We ran LAK on r²SCAN geometries on an O atom (bonded to 2 Ga and 1 Zn at 1.83 to 1.90 Å) (the lower in coupling of 2 such) in amorphous ternary oxide containing gallium and zinc in a mole ratio of 1 to 1 (non-defective cell, melt-quench realization 8) (remark: such values missed their lab check; a learned potential made the glass; the sign means little, as η is near 1) and found that its quadrupole coupling C_Q of ¹⁷O is -3.20 MHz.
We ran DFT (r2SCAN) on an O atom (neighbours Ga at 1.89 Å (which has 4 O), Ga at 1.92 Å (4 O), Ga at 1.94 Å (4 O); 2.19 Å from the defect) at an O vacancy (charge +2; the missing O was bonded to 3 Ga; nearest metals Ga at 1.7 Å, Ga at 1.9 Å, Ga at 2.5 Å, Ga at 3.3 Å and Zn at 3.3 Å) in amorphous Ga-Zn oxide (Ga:Zn = 2:1) (remark: such values missed their lab check; a learned potential made the glass; includes a lasting rearrangement of the glass) and found that its quadrupole coupling C_Q of ¹⁷O is 6.18 MHz and its field-gradient asymmetry η is 0.34.
When an O atom (bonded to 3 Ga at 1.89 to 1.91 Å) in amorphous ternary oxide containing gallium and zinc in a mole ratio of 5 to 1 (non-defective cell, melt-quench realization 4) is calculated with r²SCAN with semicore states (remark: such values missed their lab check; a learned potential made the glass), the quadrupole coupling C_Q of ¹⁷O is 6.09 MHz.
When an O atom (bonded to 2 Ga; 3.97 Å from the defect) at an O vacancy with two H 4.2 and 7.2 Å away (charge +2; as one H on metal and a hydroxyl; the missing O was bonded to 3 Ga; the metals nearest to the vacant site are Ga at 1.9 Å, Ga at 2.2 Å, Ga at 2.3 Å, Ga at 3.0 Å and Ga at 3.0 Å) in amorphous ternary oxide containing indium and gallium in a mole ratio of 1 to 5 is calculated with LAK on r²SCAN geometries (remark: such values missed their lab check; a learned potential made the glass), the quadrupole coupling C_Q of ¹⁷O is 4.95 MHz.
When an O atom (bonded to 3 Ga; 2.63 Å from the defect) at an O vacancy (charge 0; the missing O was bonded to 3 Ga; nearest metals Ga at 1.4 Å, Ga at 1.7 Å, Ga at 2.0 Å, Ga at 3.3 Å and Ga at 3.7 Å) in amorphous mixed oxide of indium, gallium and zinc in the atomic proportions 1:4:1 is calculated with HSE06 on r²SCAN geometries (remark: such values missed their lab check; a learned potential made the glass; includes a lasting rearrangement of the glass), the quadrupole coupling C_Q of ¹⁷O is 5.02 MHz.
We ran DFT (r2SCAN) on an O atom (bonded to 2 In and 2 Zn; to 2 In and 3 Zn without the defect; 2.38 Å from the defect) at interstitial H (charge -1; as a hydroxyl; nearest metals Zn at 2.5 Å, Zn at 2.6 Å, Zn at 2.7 Å, Zn at 2.8 Å and Zn at 2.9 Å) in amorphous ternary oxide containing indium and zinc in a mole ratio of 1 to 2 (remark: such values missed their lab check; a learned potential made the glass; it may ionize in a larger cell; metals trap two of the electrons, and in HSE06 such forms are almost never as stable as charge +1; includes a lasting rearrangement of the glass) and found that its quadrupole coupling C_Q of ¹⁷O is -3.40 MHz and its field-gradient asymmetry η is 0.68.
When an O atom (bonded to 1 In, 2 Ga and 1 Zn; 2.85 Å from the defect) at an O vacancy holding one H (charge -1; as H on metal; the missing O was bonded to 2 In, 1 Ga and 1 Zn; nearest metals In at 1.8 Å, Zn at 1.9 Å, Ga at 2.3 Å, In at 2.6 Å and Zn at 3.0 Å) in amorphous InGaZnO4 is calculated with DFT (r2SCAN) (remark: such values missed their lab check; a learned potential made the glass; it may ionize in a larger cell; metals trap two of the electrons, and in HSE06 such forms are almost never as stable as charge +1), the quadrupole coupling C_Q of ¹⁷O is -2.80 MHz and the field-gradient asymmetry η is 0.79.
We ran LAK on r²SCAN geometries on an O atom (bonded to 3 In and 1 Ga; to 2 In and 1 Ga without the defect; 3.09 Å from the defect) at an O vacancy holding one H (charge +1; as H on metal; the missing O was bonded to 1 In and 2 Ga; nearest metals In at 1.6 Å, Ga at 1.9 Å, Ga at 3.2 Å, In at 3.2 Å and Ga at 3.3 Å) in amorphous In-Ga oxide (In:Ga = 2:1) (remark: such values missed their lab check; a learned potential made the glass; includes a lasting rearrangement of the glass) and found that its quadrupole coupling C_Q of ¹⁷O is 2.47 MHz.
We ran DFT (r2SCAN) on an O atom (bonded to 2 In and 2 Zn; 3.35 Å from the defect) at an O vacancy (charge 0; the missing O was bonded to 4 In; nearest metals In at 2.0 Å, In at 2.0 Å, In at 2.5 Å, In at 2.6 Å and In at 3.3 Å) in amorphous ternary oxide containing indium and zinc in a mole ratio of 2 to 1 (remark: such values missed their lab check; a learned potential made the glass; it may ionize in a larger cell; includes a lasting rearrangement of the glass) and found that its quadrupole coupling C_Q of ¹⁷O is 2.41 MHz and its field-gradient asymmetry η is 0.55.